Calculated properties

* Pd at the Σ11 (113)[1-10] symmetric tilt grain boundary in fcc Rh, one solute atom per 0.84 nm²: RPBE (remark: the same calculation in r2SCAN missed its lab check) solute binding energy at the most stable site relative to a substitutional site in bulk Rh, negative if bound -0.16 eV
* hydroxylated m-HfO2(-111) surface with terminal OH, bridging OH and H2O coverages of 2.3, 2.3 and 2.3 nm⁻², surface Hf atom (bonded to 6 O, and to S of the adsorbate; 1.9 Å below the adsorbate-free surface's top heavy atom) beside reacted H2S (split into SH (on Hf) and H (on O)), coverage 0.76 per nm²: r²SCAN+rVV10 (remark: other products may be lower) d_min(Hf–O) 2.02 Å, maximum Hf–O bond length 2.69 Å, substrate–adsorbate bond distance d(Hf–S) 2.67 Å
* 4H-SiC, C(Si)–F(C) center, 4H polytype, charge +2, Cs symmetry, local vibrational mode: the 2nd highest of 3, mostly of atoms other than the defect's C and F, in a phonon gap: r²SCAN highest proportion of the mode's vibrational kinetic energy localised on any one of the 3 C neighbours 1.57 Å from the C of the defect 0.23, fraction of the mode's kinetic energy on a nearby C atom (larger contribution of 2 such atoms) 0.21, weight in the mode's kinetic energy distribution (KED) of a single C at 1.57 Å from the defect C, 2nd highest of 3 such atoms 0.13, normalised kinetic energy distribution (KED) weight of the C atom contributing less to the mode out of 2 nearby 0.09, 3rd largest fractional contribution to the kinetic energy of the mode among the 3 carbon atoms 1.57 Å from the defect's carbon atom 0.02
* SiH3 on PF3-precovered (2.9 nm⁻²) Ni-terminated δ-Ni2Si(100), b<a<c, 1.05 nm² cell: r²SCAN+rVV10//rev-vdW-DF2 (remark: the same calculation in rev-vdW-DF2 missed its lab check on clean surfaces; the layer rearranges into a higher form than its reference, and a lower one may exist) formation energy (reference species: SiH4(g), H2(g)) -1.84 eV, ΔE_ads relative to the clean surface (positive = weaker adsorption) 0.35 eV